With r2SCAN meta-GGA, we obtain for Cu2SiSeS2 [Cc, no. 9] a theoretical E_gap of 1.19 eV. Calculations on Ni3Ag2Al [C2/m, no. 12] with TASK yield a theoretical E_gap of 0.00 eV. Calculations on Pr2ZnSi [P4/mmm, no. 123] with DFT-LDA yield a theoretical E_gap of 0.00 eV. Calculations on Ti2ZrRuN4 [P-6m2] (on the lattice of Ti2MoRuN4) with HISS yield a theoretical E_gap of 0.00 eV. With GW (G0W0 from HSE06), we obtain for Ga2SbP [Pmc21, no. 26] a theoretical E_gap of 1.11 eV. With r2SCAN meta-GGA, we obtain for RhCo7 [P-6m2, no. 187] (biaxially strained by +2.4% in the (11-20) plane, cell otherwise fixed) a theoretical E_gap of 0.00 eV. Calculations on LaH2Br [R-3m, no. 166] (sheared by +2.25% between the [11-20] and [0001] axes) with TASK yield a theoretical E_gap of 3.40 eV. With r2SCAN meta-GGA, we obtain for Sc3Y2Ga2N7 [R3m, no. 160] (-2.4% equibiaxial strain in (0001)) a theoretical E_gap of 0.71 eV. With r2SCAN-L, we obtain for AsO2 [Pmna, no. 53] a theoretical E_gap of 0.00 eV. With HSE06 hybrid DFT, we obtain for KRhF6 [R-3] (+2% biaxial strain in the (10-10) plane) (remark: doubtful: the cells may differ in a second way, such as a distortion that only some of them made, so their differences needn't come from the stated change) a theoretical E_gap of 1.88 eV. Calculations on Mg4Ag3Ge [R-3m, no. 166] with SCAN yield a theoretical E_gap of 0.00 eV. Calculations on CuAlSSe [I212121, no. 24] (+3% equibiaxial strain in (010)) with HSE06 hybrid DFT yield a theoretical E_gap of 2.54 eV. Calculations on Ti2AlC MAX phase [P63/mmc] (-1% uniaxial strain along [0001]) with DFT-LDA yield a theoretical E_gap of 0.00 eV. As measured, unstrained Ti2AlC (MAX phase, P63/mmc) has a band gap of 0 eV (a metal, no gap). Calculations on C2Cl4N3P [Cmcm, no. 63] with r2SCAN+D4 yield a theoretical E_gap of 3.98 eV. Calculations on HfZrS3Te [P3m1, no. 156] with HSE06 hybrid DFT yield a theoretical E_gap of 0.00 eV. With EV93, we obtain for Cd4Hg3Se3Te4 [R3m, no. 160] (remark: doubtful: the gap is so narrow that the bands may be crossed or inverted) a theoretical E_gap of 0.14 eV. Calculations on Pt2SiSn [Fdd2, no. 43] (fixed Pt2GeSn cell) with r2SCAN meta-GGA yield a theoretical E_gap of 0.00 eV. Calculations on Ba2CoAu [R3m, no. 160] with GGA-PBEsol yield a theoretical E_gap of 0.00 eV. With HSE06 hybrid DFT, we obtain for Zn8S5Se2Te [P3m1, no. 156] a theoretical E_gap of 1.12 eV. Calculations on Pu4As3P [Pm-3m, no. 221] with r2SCAN+SOC yield a theoretical E_gap of 0.00 eV. Calculations on Be2Zn5S7 [R3m, no. 160] with GGA-PBEsol yield a theoretical E_gap of 2.50 eV. With HSE06 hybrid DFT, we obtain for AlGaTeSSe [Pc, no. 7] (sheared by +1.12% between the [100] and [010] axes) a theoretical E_gap of 2.79 eV. With DFT-LDA, we obtain for ZrSnPtSe6 [P3m1, no. 156] (+3% equibiaxial strain in (0001)) a theoretical E_gap of 0.00 eV. With GGA-PBEsol, we obtain for NbTa3C2 [C2/m] (-1.5% biaxial strain in the (001) plane) a theoretical E_gap of 0.00 eV.